With DD-r²SCANH, we obtain for Cl on the I site in RbSr2O6I in R-3 (1 of 4 replaced) a calculated largest Eg near the Fermi energy of 5.754 eV and a calculated electronic gap between occupied and empty levels of 5.754 eV. Calculations on Ta on the Mo site (site 1 of 2) in Mo2RhCo5 in Amm2 (1 of 8 replaced) with DFT-PBEsol yield a lattice constant a of 4.091 Å, a lattice constant b of 5.159 Å, a unit-cell parameter c of 8.837 Å, an avg. dopant–NN distance (12 neighbors) of 2.581 Å and a volume change per atom of 0.487 %. With HISS, we obtain for the MgAg3ZnGa(100) surface in P21/m (film thickness 14.8 Å) (remark: doubtful) a DOS near EF (about ±0.2 eV) of 0.282 states/eV per atom. With DFT (r2SCAN), we obtain for Nb on the Al site in τ-manganese aluminum (25% Nb-doped) a DOS near EF (about ±0.4 eV) of 0.513 states/eV per atom, a spin polarization near the Fermi level of -9.38 %, a net μ_spin per cell of 11.99 μ_B and a maximum atom-resolved spin moment of 3.446 μ_B. Calculations on a neutral Ga antisite on the In site (site 1 of 4) in ordered In0.8Ga0.2As in Cm (30-atom simulation cell) with optB88-vdW (remark: doubtful: the cell isn't fully relaxed) yield a calculated electronic gap between occupied and empty levels of 0.000 eV. Calculations on MgZn2Se3 in I-4m2 with DFT-PBEsol yield an average volume per atom of 23.6 Å³ per atom. With DFT-PBEsol, we obtain for GaSiO3 in P-31m an average volume per atom of 11.5 Å³ per atom. With r²SCAN+D3(BJ), we obtain for a 2D slab of ThOPo in P4/nmm (1 ML) an average nearest-neighbor distance ⟨dNN⟩ of 2.727 Å, an out-of-plane distance between the outermost atoms of 6.121 Å and a lattice constant a of 4.056 Å.